DFT results

Calculations on B11 AgTi (space group P4/nmm) with WC yield a density of states within about 0.4 eV of the Fermi energy of 0.594 states/eV per atom.